When an O atom (neighbours Ga at 1.84 Å (which has 4 O), In at 2.12 Å (5 O), In at 2.13 Å (6 O)) in amorphous InGaZnO4 with a low mass density of 4.75 g cm⁻³ (defect-free, melt-quenched sample 3, broadened by 1 eV, energy scale aligned to the experimental peak of ZnO) is calculated with r2SCAN with half a core hole (remark: such values missed their lab check; a learned potential made the glass), the onset of the O K-edge absorption (where the cross-section reaches 0.25 Mb) is 532.09 eV, the centroid of the O K-edge absorption (over 528 to 548 eV) is 538.62 eV, the peak energy of the O K-edge absorption (1st of 2 peaks) is 533.9 eV and the peak energy of the O K-edge absorption (2nd of 2 peaks) is 538.0 eV.
When an O atom (neighbours In at 2.06 Å (which has 4 O), Zn at 2.10 Å (4 O), In at 2.19 Å (6 O), In at 2.32 Å (5 O)) in amorphous oxide with a metal composition of In:Ga:Zn = 5:1:6 (defect-free, melt-quenched sample 4, broadened by 1 eV, energy scale aligned to the experimental peak of ZnO) is calculated with r2SCAN with half a core hole (remark: such values missed their lab check; a learned potential made the glass), the onset of the O K-edge absorption (where the cross-section reaches 0.25 Mb) is 530.91 eV, the centroid of the O K-edge absorption (over 528 to 548 eV) is 538.40 eV, the peak energy of the O K-edge absorption (1st of 2 peaks) is 532.7 eV and the peak energy of the O K-edge absorption (2nd of 2 peaks) is 538.2 eV.
When an O atom (neighbours In at 2.10 Å (which has 6 O), In at 2.12 Å (6 O), In at 2.17 Å (6 O), In at 2.21 Å (5 O)) in amorphous In2O3 (defect-free, quenched sample 1, 1 eV broadening, energy scale calibrated to ZnO's measured peak) is calculated with r2SCAN with half a core hole (remark: such values missed their lab check; a learned potential made the glass), the onset of the O K-edge absorption (where the cross-section reaches 0.25 Mb) is 531.82 eV, the centroid of the O K-edge absorption (over 528 to 548 eV) is 538.54 eV, the peak energy of the O K-edge absorption (1st of 2 peaks) is 533.9 eV and the peak energy of the O K-edge absorption (2nd of 2 peaks) is 540.6 eV.
We ran r2SCAN with a full core hole on an O atom (neighbours Zn at 1.83 Å (which has 4 O), Zn at 1.91 Å (4 O), Zn at 1.92 Å (4 O)) in amorphous In-Ga-Zn oxide (In:Ga:Zn = 1:1:2) (defect-free, quenched sample 1, 1 eV broadening, energy scale calibrated to ZnO's measured peak) (remark: such values missed their lab check; a learned potential made the glass) and found that its onset of the O K-edge absorption (where the cross-section reaches 0.25 Mb) is 531.55 eV, its centroid of the O K-edge absorption (over 528 to 548 eV) is 538.61 eV, its peak energy of the O K-edge absorption (1st of 4 peaks) is 533.6 eV, its peak energy of the O K-edge absorption (2nd of 4 peaks) is 536.0 eV, its peak energy of the O K-edge absorption (3rd of 4 peaks) is 537.8 eV and its peak energy of the O K-edge absorption (4th of 4 peaks) is 547.2 eV.
When an O atom (neighbours In at 2.05 Å (which has 5 O), In at 2.11 Å (6 O), In at 2.15 Å (6 O)) in amorphous In-Ga oxide (In:Ga = 3:1) (defect-free, quenched sample 1, 1 eV broadening, energy scale calibrated to ZnO's measured peak) is calculated with r2SCAN with half a core hole (remark: such values missed their lab check; a learned potential made the glass), the onset of the O K-edge absorption (where the cross-section reaches 0.25 Mb) is 531.47 eV, the centroid of the O K-edge absorption (over 528 to 548 eV) is 538.33 eV, the peak energy of the O K-edge absorption (1st of 3 peaks) is 533.6 eV, the peak energy of the O K-edge absorption (2nd of 3 peaks) is 536.8 eV and the peak energy of the O K-edge absorption (3rd of 3 peaks) is 539.2 eV.
When an O atom (neighbours Ga at 1.87 Å (which has 5 O), In at 2.08 Å (6 O), In at 2.14 Å (5 O); 2.56 Å from the defect) at an O vacancy (charge 0; the missing O was bonded to 3 In and 1 Zn; nearest metals In at 1.7 Å, In at 2.1 Å, Zn at 2.3 Å, In at 2.4 Å and Zn at 3.3 Å) in amorphous oxide with a metal composition of In:Ga:Zn = 4:1:1 (convolved with a 1 eV broadening function, energies calibrated on the observed peak of ZnO) is calculated with r2SCAN with a full core hole (remark: such values missed their lab check; a learned potential made the glass; it may ionize in a larger cell), the onset of the O K-edge absorption (where the cross-section reaches 0.25 Mb) is 532.17 eV, the centroid of the O K-edge absorption (over 528 to 548 eV) is 538.56 eV, the peak energy of the O K-edge absorption (1st of 3 peaks) is 534.0 eV, the peak energy of the O K-edge absorption (2nd of 3 peaks) is 535.9 eV and the peak energy of the O K-edge absorption (3rd of 3 peaks) is 546.3 eV.
We ran LAK with a full core hole on r2SCAN geometries on an O atom (neighbours In at 2.08 Å (which has 6 O), In at 2.16 Å (5 O), In at 2.26 Å (5 O), In at 2.26 Å (6 O)) in amorphous oxide with a metal composition of In:Ga:Zn = 2:1:1 (defect-free, melt-quenched sample 3, broadened by 1 eV, energy scale aligned to the experimental peak of ZnO) (remark: such values missed their lab check; a learned potential made the glass) and found that its onset of the O K-edge absorption (where the cross-section reaches 0.25 Mb) is 531.38 eV, its centroid of the O K-edge absorption (over 528 to 548 eV) is 538.20 eV, its peak energy of the O K-edge absorption (1st of 3 peaks) is 532.9 eV, its peak energy of the O K-edge absorption (2nd of 3 peaks) is 536.1 eV and its peak energy of the O K-edge absorption (3rd of 3 peaks) is 538.4 eV.
When an O atom (neighbours Ga at 1.87 Å (which has 5 O), Zn at 1.97 Å (4 O), In at 2.23 Å (5 O), In at 2.31 Å (6 O); 2.96 Å from the defect) at an O vacancy (charge 0; the missing O was bonded to 2 In and 2 Zn; nearest metals Zn at 1.6 Å, Zn at 1.7 Å, In at 1.9 Å, In at 2.6 Å and Ga at 3.4 Å) in amorphous oxide with a metal composition of In:Ga:Zn = 2:1:2 (convolved with a 1 eV broadening function, energies calibrated on the observed peak of ZnO) is calculated with LAK with a full core hole on r2SCAN geometries (remark: such values missed their lab check; a learned potential made the glass), the onset of the O K-edge absorption (where the cross-section reaches 0.25 Mb) is 532.19 eV, the centroid of the O K-edge absorption (over 528 to 548 eV) is 538.52 eV, the peak energy of the O K-edge absorption (1st of 2 peaks) is 535.3 eV and the peak energy of the O K-edge absorption (2nd of 2 peaks) is 538.1 eV.
We ran LAK with a full core hole on r2SCAN geometries on an O atom (neighbours Zn at 1.96 Å (which has 4 O), Zn at 2.09 Å (5 O), In at 2.16 Å (6 O), In at 2.18 Å (6 O)) in amorphous oxide with a metal composition of In:Ga:Zn = 5:1:3 (defect-free, melt-quenched sample 1, broadened by 1 eV, energy scale aligned to the experimental peak of ZnO) (remark: such values missed their lab check; a learned potential made the glass) and found that its onset of the O K-edge absorption (where the cross-section reaches 0.25 Mb) is 531.93 eV, its centroid of the O K-edge absorption (over 528 to 548 eV) is 538.26 eV, its peak energy of the O K-edge absorption (1st of 2 peaks) is 533.7 eV and its peak energy of the O K-edge absorption (2nd of 2 peaks) is 538.3 eV.
We ran LAK with a full core hole on r2SCAN geometries on an O atom (neighbours Zn at 1.93 Å (which has 4 O), Zn at 1.97 Å (3 O), In at 2.18 Å (5 O), In at 2.34 Å (5 O); 2.77 Å from the defect) at an O vacancy (charge 0; the missing O was bonded to 2 In and 1 Zn; nearest metals Zn at 1.7 Å, In at 1.7 Å, In at 2.1 Å, In at 3.2 Å and In at 3.4 Å) in a-InZnO (In:Zn = 1:1) (convolved with a 1 eV broadening function, energies calibrated on the observed peak of ZnO) (remark: such values missed their lab check; a learned potential made the glass) and found that its onset of the O K-edge absorption (where the cross-section reaches 0.25 Mb) is 531.52 eV, its centroid of the O K-edge absorption (over 528 to 548 eV) is 538.43 eV, its peak energy of the O K-edge absorption (1st of 4 peaks) is 533.2 eV, its peak energy of the O K-edge absorption (2nd of 4 peaks) is 535.2 eV, its peak energy of the O K-edge absorption (3rd of 4 peaks) is 537.6 eV and its peak energy of the O K-edge absorption (4th of 4 peaks) is 543.4 eV.
We ran LAK with a full core hole on r2SCAN geometries on an O atom (neighbours Zn at 1.88 Å (which has 3 O), Zn at 2.06 Å (4 O), Zn at 2.06 Å (4 O), In at 2.19 Å (6 O)) in a-InZnO (In:Zn = 1:3) (defect-free, melt-quenched sample 4, broadened by 1 eV, energy scale aligned to the experimental peak of ZnO) (remark: such values missed their lab check; a learned potential made the glass) and found that its onset of the O K-edge absorption (where the cross-section reaches 0.25 Mb) is 531.89 eV, its centroid of the O K-edge absorption (over 528 to 548 eV) is 538.38 eV, its peak energy of the O K-edge absorption (1st of 3 peaks) is 533.5 eV, its peak energy of the O K-edge absorption (2nd of 3 peaks) is 536.4 eV and its peak energy of the O K-edge absorption (3rd of 3 peaks) is 546.0 eV.
When the mean spectrum of 8 random O atoms in amorphous oxide with a metal composition of In:Ga:Zn = 3:1:2 (defect-free, melt-quenched sample 1, broadened by 1 eV, energy scale aligned to the experimental peak of ZnO) is calculated with LAK with a full core hole on r2SCAN geometries (remark: such values missed their lab check; a learned potential made the glass), the onset of the O K-edge absorption (where the cross-section reaches 0.25 Mb) is 531.50 eV, the centroid of the O K-edge absorption (over 528 to 548 eV) is 538.35 eV and the peak energy of the O K-edge absorption (the only peak) is 533.5 eV.
We ran r2SCAN with a full core hole on an O atom (neighbours Zn at 2.05 Å (which has 4 O), In at 2.06 Å (5 O), In at 2.12 Å (6 O), In at 2.16 Å (6 O)) in amorphous oxide with a metal composition of In:Ga:Zn = 1:1:4 (defect-free, melt-quenched sample 4, broadened by 1 eV, energy scale aligned to the experimental peak of ZnO) (remark: such values missed their lab check; a learned potential made the glass) and found that its onset of the O K-edge absorption (where the cross-section reaches 0.25 Mb) is 532.11 eV, its centroid of the O K-edge absorption (over 528 to 548 eV) is 538.62 eV, its peak energy of the O K-edge absorption (1st of 3 peaks) is 533.8 eV, its peak energy of the O K-edge absorption (2nd of 3 peaks) is 537.5 eV and its peak energy of the O K-edge absorption (3rd of 3 peaks) is 541.8 eV.
We ran LAK with a full core hole on r2SCAN geometries on an O atom (neighbours In at 2.12 Å (which has 5 O), In at 2.17 Å (6 O), In at 2.20 Å (6 O), In at 2.30 Å (6 O)) in a-InGaO (In:Ga = 1:1) (defect-free, melt-quenched sample 3, broadened by 1 eV, energy scale aligned to the experimental peak of ZnO) (remark: such values missed their lab check; a learned potential made the glass) and found that its onset of the O K-edge absorption (where the cross-section reaches 0.25 Mb) is 531.86 eV, its centroid of the O K-edge absorption (over 528 to 548 eV) is 538.14 eV, its peak energy of the O K-edge absorption (1st of 3 peaks) is 533.2 eV, its peak energy of the O K-edge absorption (2nd of 3 peaks) is 536.1 eV and its peak energy of the O K-edge absorption (3rd of 3 peaks) is 538.7 eV.
When an O atom (neighbours Ga at 1.87 Å (which has 4 O), In at 2.12 Å (5 O), In at 2.15 Å (5 O)) in amorphous oxide with a metal composition of In:Ga:Zn = 2:2:1 (defect-free, melt-quenched sample 2, broadened by 1 eV, energy scale aligned to the experimental peak of ZnO) is calculated with r2SCAN with a full core hole (remark: such values missed their lab check; a learned potential made the glass), the onset of the O K-edge absorption (where the cross-section reaches 0.25 Mb) is 531.62 eV, the centroid of the O K-edge absorption (over 528 to 548 eV) is 538.54 eV, the peak energy of the O K-edge absorption (1st of 4 peaks) is 533.3 eV, the peak energy of the O K-edge absorption (2nd of 4 peaks) is 536.7 eV, the peak energy of the O K-edge absorption (3rd of 4 peaks) is 538.9 eV and the peak energy of the O K-edge absorption (4th of 4 peaks) is 544.9 eV.
When the mean spectrum of 8 random O atoms in Ga2O3 in the amorphous phase (defect-free, melt-quenched sample 2, broadened by 1 eV, energy scale aligned to the experimental peak of ZnO) is calculated with LAK with a full core hole on r2SCAN geometries (remark: such values missed their lab check; a learned potential made the glass), the onset of the O K-edge absorption (where the cross-section reaches 0.25 Mb) is 532.85 eV, the centroid of the O K-edge absorption (over 528 to 548 eV) is 538.87 eV, the peak energy of the O K-edge absorption (1st of 2 peaks) is 534.4 eV and the peak energy of the O K-edge absorption (2nd of 2 peaks) is 538.6 eV.
We ran r2SCAN with half a core hole on an O atom (of a hydroxyl; neighbours Zn at 2.12 Å (which has 4 O), In at 2.19 Å (5 O), In at 2.20 Å (6 O); H at 0.982 Å; 0.98 Å from the defect) at interstitial H (charge +1; as a hydroxyl; nearest metals In at 2.5 Å, In at 2.6 Å, Zn at 2.8 Å, In at 3.1 Å and Ga at 3.3 Å) in amorphous oxide with a metal composition of In:Ga:Zn = 10:1:1 (convolved with a 1 eV broadening function, energies calibrated on the observed peak of ZnO) (remark: such values missed their lab check; a learned potential made the glass) and found that its onset of the O K-edge absorption (where the cross-section reaches 0.25 Mb) is 533.73 eV, its centroid of the O K-edge absorption (over 528 to 548 eV) is 539.72 eV, its peak energy of the O K-edge absorption (1st of 3 peaks) is 535.2 eV, its peak energy of the O K-edge absorption (2nd of 3 peaks) is 538.3 eV and its peak energy of the O K-edge absorption (3rd of 3 peaks) is 540.1 eV.
We ran r2SCAN with a full core hole on an O atom (neighbours Zn at 1.96 Å (which has 4 O), In at 2.10 Å (5 O), Ga at 2.14 Å (5 O), In at 2.16 Å (6 O)) in amorphous oxide with a metal composition of In:Ga:Zn = 1:2:1 (defect-free, melt-quenched sample 2, broadened by 1 eV, energy scale aligned to the experimental peak of ZnO) (remark: such values missed their lab check; a learned potential made the glass) and found that its onset of the O K-edge absorption (where the cross-section reaches 0.25 Mb) is 531.97 eV, its centroid of the O K-edge absorption (over 528 to 548 eV) is 538.36 eV, its peak energy of the O K-edge absorption (1st of 2 peaks) is 535.0 eV and its peak energy of the O K-edge absorption (2nd of 2 peaks) is 538.8 eV.
We ran LAK with a full core hole on r2SCAN geometries on an O atom (neighbours Ga at 1.86 Å (which has 4 O), In at 2.09 Å (5 O), In at 2.17 Å (6 O), In at 2.60 Å (6 O)) in amorphous oxide with a metal composition of In:Ga:Zn = 3:1:1 (defect-free, melt-quenched sample 3, broadened by 1 eV, energy scale aligned to the experimental peak of ZnO) (remark: such values missed their lab check; a learned potential made the glass) and found that its onset of the O K-edge absorption (where the cross-section reaches 0.25 Mb) is 531.97 eV, its centroid of the O K-edge absorption (over 528 to 548 eV) is 538.44 eV, its peak energy of the O K-edge absorption (1st of 4 peaks) is 534.7 eV, its peak energy of the O K-edge absorption (2nd of 4 peaks) is 537.9 eV, its peak energy of the O K-edge absorption (3rd of 4 peaks) is 540.8 eV and its peak energy of the O K-edge absorption (4th of 4 peaks) is 544.3 eV.
We ran r2SCAN with a full core hole on the O atom (of those within 4 Å) whose 1s level changes most at an O vacancy (charge 0) in amorphous oxide with a metal composition of In:Ga:Zn = 4:2:3 (remark: such values missed their lab check; a learned potential made the glass; some sites may ionize in a larger cell; some sites include a lasting rearrangement of the glass) and found that its onset of the O K-edge absorption (where the cross-section reaches 0.25 Mb, with 1 eV broadening, calibrated to ZnO's measured peak, mean over 15 sites) is 531.43 eV, its onset of the O K-edge absorption (where the cross-section reaches 0.25 Mb, with 1 eV broadening, calibrated to ZnO's measured peak, lowest of 15 sites) is 530.86 eV, its onset of the O K-edge absorption (where the cross-section reaches 0.25 Mb, with 1 eV broadening, calibrated to ZnO's measured peak, highest of 15 sites) is 532.35 eV, its scatter (1σ) of the onset of the O K-edge absorption (over 15 sites) is 0.40 eV, its centroid of the O K-edge absorption (over 528 to 548 eV, with 1 eV broadening, calibrated to ZnO's measured peak, mean over 15 sites) is 538.45 eV and its centroid of the O K-edge absorption (over 528 to 548 eV, with 1 eV broadening, calibrated to ZnO's measured peak, lowest of 15 sites) is 538.00 eV.
When an O atom (neighbours Ga at 1.87 Å (which has 4 O), Ga at 1.88 Å (4 O), Ga at 2.04 Å (5 O)) in amorphous In-Ga-Zn oxide (In:Ga:Zn = 1:3:2) (defect-free, quenched sample 2, 1 eV broadening, energy scale calibrated to ZnO's measured peak) is calculated with r2SCAN with half a core hole (remark: such values missed their lab check; a learned potential made the glass), the onset of the O K-edge absorption (where the cross-section reaches 0.25 Mb) is 533.06 eV, the centroid of the O K-edge absorption (over 528 to 548 eV) is 538.88 eV, the peak energy of the O K-edge absorption (1st of 2 peaks) is 535.4 eV and the peak energy of the O K-edge absorption (2nd of 2 peaks) is 543.0 eV.
When a hydroxyl's O at interstitial H (charge +1) in amorphous oxide with a metal composition of In:Ga:Zn = 1:3:6 is calculated with r2SCAN with half a core hole (remark: such values missed their lab check; a learned potential made the glass; some sites aren't minima in HSE06; some sites include a lasting rearrangement of the glass), the onset of the O K-edge absorption (where the cross-section reaches 0.25 Mb, with 1 eV broadening, calibrated to ZnO's measured peak, mean over 15 sites) is 533.76 eV, the onset of the O K-edge absorption (where the cross-section reaches 0.25 Mb, with 1 eV broadening, calibrated to ZnO's measured peak, lowest of 15 sites) is 532.99 eV, the onset of the O K-edge absorption (where the cross-section reaches 0.25 Mb, with 1 eV broadening, calibrated to ZnO's measured peak, highest of 15 sites) is 534.50 eV, the scatter (1σ) of the onset of the O K-edge absorption (over 15 sites) is 0.44 eV, the onset of the O K-edge absorption (where the cross-section reaches 0.25 Mb, with 1 eV broadening, calibrated to ZnO's measured peak, mean over the 3 sites where it's bonded to 1 Ga and 1 Zn) is 534.10 eV and the onset of the O K-edge absorption (where the cross-section reaches 0.25 Mb, with 1 eV broadening, calibrated to ZnO's measured peak, mean over the 3 sites where it's bonded to 1 In and 2 Zn) is 533.27 eV.